formula; space group; case; functional; remark; result
a-In-Ga-O (cation ratio In:Ga = 1:1); -; "O atom (bonded to 3 In; 3.56 Å from the defect) at interstitial H (charge -1; as a hydroxyl; nearest metals Ga at 2.3 Å, In at 2.6 Å, In at 2.7 Å, Ga at 2.7 Å and Ga at 2.7 Å)"; LAK on r2SCAN geometries; "such values missed their lab check; a learned potential made the glass; metals trap two of the electrons, and in HSE06 such forms are almost never as stable as charge +1; includes a lasting rearrangement of the glass; the sign means little, as η is near 1"; ¹⁷O quadrupole coupling C_Q (eQV_zz/h) -3.25 MHz
amorphous HfO₂ with a surface fluorine density of 6.7 nm⁻²; -; "Si atom (in Cl5Si2; bonded to 2 Cl and Si, and to F of the surface) of reacted Si2Cl6 (split into Cl5FSi2 (with F from the slab, on Hf) and Cl (on Hf)), surface coverage 0.84 nm⁻²"; r2SCAN+rVV10; "one small patch, and a learned potential made the glass; the surface is metastable, as it has a lower form; other products may be lower"; "smallest bond length d(Si–Cl) 2.00 Å; length of the longest silicon–chlorine bond 2.07 Å; internuclear distance of the silicon-silicon bond 2.34 Å; Si(adsorbate)-F(surface) bond distance 1.60 Å; height z (z = 0 at the top heavy atom of the adsorbate-free surface) -0.4 Å"
nickel at a Σ5 (001) twist grain boundary in face-centered cubic rhodium; -; substituted for Rh, areal solute concentration 2.77 atoms/nm²; LDA + Landauer transport; "the same calculation in r2SCAN missed its lab check on pure metals' clean boundaries; what a magnetic solute adds depends strongly on the functional; the functionals differ on the solute's moment; may not be converged; its magnetic state is unsure"; "spin-resolved specific resistance (spin up) 0.922 fΩ m²; spin-down channel area-specific resistance 0.922 fΩ m²"
amorphous SiOₓ with x = 1.5 (modelled as Si44O66); -; reaction Si-O + NH3 → Si-NH2 + H-O of one molecule with one Si-O bond, at one 1.63 Å bond picked as typical, with the attacked Si bonded to 4 O, and the leaving O to 2 Si at an angle of 156° to the bond; r2SCAN on r2SCAN+rVV10 geometries; "barely checked against measurements; the glass is a bond-switching model; probably about 0.2 eV too low, to judge by coupled cluster on molecules"; "reaction barrier measured from the free molecule and the empty glass 1.92 eV; E_TS − E(lowest state of the molecule beside the bond) 2.07 eV"
HCO* on I-precovered Mo(321), 5.4 I nm⁻²; -; slab area 1.11 × 10⁻¹⁴ cm² per cell; optB88-vdW//rev-vdW-DF2; the same calculation in rev-vdW-DF2 missed its lab check on clean surfaces; "formation energy referenced to gas-phase CH₄, H₂O and H₂ 1.02 eV; coverage-induced change in adsorption energy from the clean surface (positive if weaker) 0.87 eV"
polar Pca2_1 Hf₀.₅Zr₀.₅O₂(001) slab between the O faces of two IrO₂(100) electrodes shorted together; -; 8 cation planes thick, ordered alloy, rutile IrO2 strained to fit the film, abrupt single-domain model, polarization counted from cubic fluorite, with 1/2 O added and 1/2 H added for each outermost cation at its top interface, polarized away from the top interface, planes counted from the interface that the polarization points away from; r2SCAN+rVV10; not checked against measurements; "layer-resolved out-of-plane cation–anion polar shift (cation layer 1) -0.09 Å; layer-resolved out-of-plane cation–anion polar shift (cation layer 2) 0.19 Å; layer-resolved out-of-plane cation–anion polar shift (cation layer 3) 0.17 Å; layer-resolved out-of-plane cation–anion polar shift (cation layer 4) 0.19 Å; layer-resolved out-of-plane cation–anion polar shift (cation layer 5) 0.19 Å; layer-resolved out-of-plane cation–anion polar shift (cation layer 6) 0.18 Å"
pre-reaction complex of the gas-phase protonolysis Ta(N(CH₃)₂)5 + H₂O₂ → Ta(N(CH₃)₂)4(OOH) + HN(CH₃)₂; -; spin-zero state; ωB97M-V//ωB97X-D3(BJ); not checked against measurements; ΔH(298 K) relative to separated reactants -42.8 kJ/mol
bare (0001) surface of α-Al₂O₃; -; C atom (bonded to 2 F, and to Al of the surface) of intact adsorbed CF2, surface coverage 0.73 nm⁻²; r2SCAN+rVV10; at best metastable, as a reacted form is lower; "bond distance R(C–F) 1.30 Å; C(adsorbate)-Al(surface) bond distance 2.02 Å; height z (z = 0 at the top heavy atom of the adsorbate-free surface) 1.9 Å"
a-In-Ga-O (cation ratio In:Ga = 1:2); -; "O atom (neighbours Ga at 1.88 Å (which has 4 O), Ga at 1.93 Å (4 O), In at 2.12 Å (6 O); 2.1 Å from the defect) at an O vacancy (charge +2; the missing O was bonded to 3 In and 1 Ga; nearest metals Ga at 2.3 Å, In at 2.3 Å, In at 2.4 Å, In at 2.7 Å and Ga at 2.9 Å)"; DFT (r2SCAN); "such values missed their lab check; a learned potential made the glass"; "¹⁷O quadrupole coupling C_Q (eQV_zz/h) 4.01 MHz; electric field gradient asymmetry parameter 0.34"
wurtzite ZnO; P63mc; Na on Zn's site next to a vacancy of O, charge 0, spin 1/2, about Cs symmetry; PBEsol on HSE06 geometries; this charge is never the stable one; "spin population summed over all Na atoms 0.07 electrons; spin population summed over all O atoms 0.41 electrons; spin population summed over all Zn atoms 0.52 electrons"
amorphous Si3N4 with 4.3 F and 4.3 NH per nm²; -; etch step (*N)2(*NH)SiF + HCl(g) → (*N)(*NH)SiClF + *NH (HCl breaking the Si-N back bond (to *N)), at the Si that starts bonded to F at 1.59, N at 1.69, N at 1.80 and N at 1.84 Å, whose 1.80 Å bond breaks, 1.16 nm² cell; r2SCAN+rVV10; "one patch of a glass that a learned potential made; one site of one small amorphous model; the surface is metastable, as it has a lower form"; "zero-point energy correction to the barrier relative to the adsorbed reactant 0.07 eV; ZPE correction to E_TS (referenced to the separated reactants) 0.12 eV; change in zero-point energy upon adsorption, before reaction 0.05 eV"
Zn substituting for Si at the (131) twin boundary in C54 TiSi2; -; 2.74 solute atoms per nm², with a the shortest axis and c the longest; PBEsol + Landauer transport; "the same calculation in r2SCAN missed its lab check on pure metals' clean boundaries; may not be converged"; "excess specific resistance relative to the clean boundary -0.16 fΩ m²; areal resistance 1.76 fΩ m²; average reflection probability R 52.3 %; area-normalized Landauer conductance 0.2970 ×10¹⁵ S/m²"
the aqueous oxidation of the Si-Ge bond of SiH2-Ge on an edge of a ten-atom cage cut from silicon and capped with H, as on a (100) face, with Si elsewhere (a cluster model of SiGe) by H2O2; -; 3 further explicit waters, etchant at 1 mol/L, multistep oxidation; r2SCAN-D4/SMD//B3LYP-D4; "this method missed its lab check; the change with temperature is unreliable; ωB97M-V's barriers for Ge and SiGe are far above those from measured etch rates"; base-10 logarithm of the per-bond Eyring rate in s⁻¹ at 80 °C and an etchant concentration of 1 mol L⁻¹ -1.3
a-In-Zn-O (cation ratio In:Zn = 1:1); -; 36 In atoms, pristine structure from quench run 6; DFT (r2SCAN); "not checked against measurements; a learned potential made the glass"; "mean In 1s core-level binding-energy shift in the initial-state approximation for the 15 sites bonded to 5 O, with respect to the mean of all In sites 0.13 eV; mean In 1s core-level binding-energy shift in the initial-state approximation for the 19 sites bonded to 6 O, with respect to the mean of all In sites -0.15 eV"
a-In-Zn-O (cation ratio In:Zn = 1:3); -; "Zn atom (bonded to 4 O; 3.43 Å from the defect) at an O vacancy with one H 3.7 Å away (charge -1; as H on metal; the missing O was bonded to 4 Zn; the metals nearest to the vacant site are Zn at 1.3 Å, Zn at 1.7 Å, Zn at 1.7 Å, Zn at 2.8 Å and In at 3.3 Å)"; HSE06 on r2SCAN geometries; "such values missed their lab check; a learned potential made the glass; it may ionize in a larger cell; metals trap two of the electrons, and in HSE06 such forms are almost never as stable as charge +1; includes a lasting rearrangement of the glass"; ⁶⁷Zn quadrupole coupling C_Q (eQV_zz/h) 26.9 MHz
Ti₂CN; No. 141; vacancy-mediated migration of Ge, ordered alloy, substitutional on the Ti site, paired with a Ti vacancy; PBEsol on r2SCAN geometries; "the same calculation in r2SCAN missed its lab check; diffusion in real samples may be far faster"; E_a for diffusion, equilibrium c_v, vs. bulk Ti 9.88 eV
AlN; -; substitutional Si impurity at the Al site paired with a substitutional Sc impurity at the Al site, charge 0, spin 1/2, about C1 symmetry, nucleus: Al with 4 N at 1.90 to 1.94 Å, 2.94 Å from the atom with the most spin; r2SCAN on HSE06 geometries; -; "e²qQ/h of ²⁷Al -2.59 MHz; net unpaired spin inside the atomic Voronoi polyhedron 0.154 electrons"
gaseous Ga(OiPr); -; name: isopropoxogallium; binary-encounter-Bethe (BEB) theory on G0W0 levels//ωB97X-D3(BJ); not checked against measurements; electron energy at the ionization cross section maximum 77 eV
SiH₂Cl₂(ad) → SiHCl₂(ad) + H(ad) on Ni/Si-terminated NiSi(111) precovered with CO at 8.6 × 10¹⁴ cm⁻²; -; slab area 1.16 × 10⁻¹⁴ cm² per cell; harmonic transition-state theory on optB88-vdW//rev-vdW-DF2; "the same calculation in rev-vdW-DF2 missed its lab check on clean surfaces' barriers; the layer rearranges into a higher form than its reference, and a lower one may exist; the surface itself rearranges; the barrier may be too high, as the path starts above the reactants' lowest state"; 300 °C reverse rate constant per site at unit coverages, log10(k/s⁻¹) -0.6
[Ca(SO₄)(H₂O)₇] (solvent: water); -; "square antiprismatic, singlet, ligand bound by 1 sulfuryl O; ligand, in any protonation state: sulfate"; ωB97M-V/SMD//B3LYP-D4 with no outer waters; -; "intrinsic atomic orbital (IAO) charge of the Ca atom 1.75 e; IAO charge on the SO₄ ligand -1.74 e; average intrinsic atomic orbital (IAO) charge per coordinated water molecule 0.00 e; most positive IAO partial charge among the hydrogen atoms 0.424 e"
amorphous Ga-Zn oxide (Ga:Zn = 5:1); -; "O atom (bonded to 3 Ga; 4.00 Å from the defect) at interstitial H (charge -1; as a hydroxyl; nearest metals Ga at 2.3 Å, Ga at 2.4 Å, Ga at 2.6 Å, Zn at 2.7 Å and Ga at 3.1 Å)"; LAK on r2SCAN geometries; "such values missed their lab check; a learned potential made the glass; metals trap two of the electrons"; ¹⁷O quadrupole coupling C_Q (eQV_zz/h) 5.09 MHz
GaAs (110) surface, bare before adsorption, with 13.3 × 10¹⁴ H atoms/cm² adsorbed; -; periodic surface cell, 1.35 nm² in area; r2SCAN+rVV10; a rebuilt layer, which a real surface needn't reach; "initial-state mean Bader charge of the surface gallium atoms that go on to bond 1 added H 0.69 e; Q_Bader (mean, after modification) of surface Ga bonded to 1 added H 0.88 e; initial mean bond distance to back-bonded As neighbors, intact bonds, for surface Ga that takes up 1 added H 2.425 Å; mean d(Ga–As) of intact back bonds, post-modification, surface Ga with 1 added H 2.450 Å"
Hf₀.₇₅Zr₀.₂₅O₂ (polar orthorhombic Pca2₁) doped with Ca on 6.25% of the cation sublattice and charge-balanced by vacancies on 3.12% of O sites; -; stress-free, one Hf₂₃Zr₇Ca₂O₆₂ SQS, monodomain, 1 = long axis, 3 = polarization direction with fluorite as the nonpolar reference; DFT (PBEsol); not checked against measurements; "elastic constant C11 351 GPa; elastic constant C22 360 GPa; elastic constant C33 364 GPa; elastic constant C23 125 GPa; elastic constant C13 116 GPa; elastic constant C12 143 GPa"
4H-SiC; No. 186; Si vacancy paired with C on the Si site, hexagonal and quasi-cubic Si sites, net spin 2 μB at charge 0 and 3 μB at charge -1, metastable configuration at charge 0; HISS; "may be a broken-symmetry spin state; the spin is unsure; such barriers missed their lab check, and real ones can be far lower"; "hole capture barrier E_b (classical, CCD, initial charge state q = -1) 2.06 eV; Marcus-theory energy barrier to hole capture, initial charge -1 2.24 eV"
amorphous Ta2O5 with 4.7 OH per nm²; -; "surface O atom (bonded to Ta, and to Ta of the adsorbate; 2.1 Å below the adsorbate-free surface's top heavy atom) beside the adsorbed product of the step O-H* + O-Ta(NtBu)(NEt2)2* → (O)2Ta(NtBu)(NEt2)* + HNEt2 (earlier: Ta(NtBu)(NEt2)3 binds at O-H and loses NEt2 as HNEt2), coverage 0.79 per nm²"; PBEsol ΔSCF on r2SCAN+rVV10 geometries; "its lab check passed, but had no case like this; one small patch, and a learned potential made the glass; the surface is metastable, as it has a lower form; the product may have lower forms"; "BE(O 1s) relative to E_vac of the surface prior to adsorption (single-line experimental calibration) 534.57 eV; O 1s CLS relative to the substrate component -0.78 eV"
Ca₂Pt₂Cd; No. 71; -; DFT (r2SCAN); not checked against measurements; "Cd-s fraction of the projected DOS at the Fermi energy 7 %; PDOS_Cd-p(E_F)/ΣPDOS(E_F) 8 %"
GeH₂(NH₂)₂ + NH₃ → GeH(NH₂)₃ + H₂ (gas-phase protonolysis); -; -; ωB97X-D3(BJ); -; "ΔS of reaction at 1 bar and 298 K -30.2 J/(mol K); ZPE correction to ΔH_rxn -15.4 kJ/mol"
NH adsorbate on D0₂₃-type ZrAl₃(110), Al termination; -; -; RPBE//rev-vdW-DF2; the same calculation in rev-vdW-DF2 missed its lab check; formation energy referenced to gas-phase NH₃ and H₂ -0.60 eV
wet-etch step in which aqueous F⁻ breaks the Si-Br bond of Si(SiH₃)₃-Br (a model cluster for silicon previously etched with a halogen); -; 4 additional explicit water molecules, 1 M etchant, associative mechanism; r2SCAN-D4/SMD//B3LYP-D4; this method missed its lab check; "free energy of the adduct intermediate relative to the isolated reactants at 25 °C -31.1 kJ/mol; ΔG_PC relative to isolated reactants (T = 25 °C) -34.6 kJ/mol"
Cu(100) (clean surface); -; "Mg atom (in C5H5Mg; bonded to 5 C, and to 4 Cu of the surface) of reacted MgCp2 (split into C5H5Mg (on Cu) and C5H5 (on Cu)), surface coverage 0.99 nm⁻²"; PBEsol ΔSCF on r2SCAN+rVV10 geometries; "not checked against measurements; other products may be lower"; core-level Mg 2p3/2 binding-energy shift (relative to Mg bonded to 10 C in gaseous MgCp2, after adding the adsorbate-free surface's work function) -2.06 eV
a-Ga-Zn-O (cation ratio Ga:Zn = 1:2); -; "Zn atom (bonded to 4 O; 3.27 Å from the defect) at an O vacancy (charge +2; the missing O was bonded to 1 Ga and 2 Zn; nearest metals Zn at 2.1 Å, Zn at 2.1 Å, Ga at 2.5 Å, Zn at 2.9 Å and Zn at 3.3 Å)"; HSE06 on r2SCAN geometries; "such values missed their lab check; a learned potential made the glass; includes a lasting rearrangement of the glass"; ⁶⁷Zn quadrupole coupling C_Q (eQV_zz/h) 15.3 MHz
reaction Sc(Me-amd)Cp2* → Sc(CH3NC(CH3)NCH2)Cp2* + H* on Al/Sc-terminated Al3Sc(111) precovered with 2.0 Me-amd per nm²; -; 2.03 nm² cell, Me-amd: N,N'-dimethylacetamidinate; RPBE//rev-vdW-DF2; -; E_TS relative to the gas-phase reactant 1.85 eV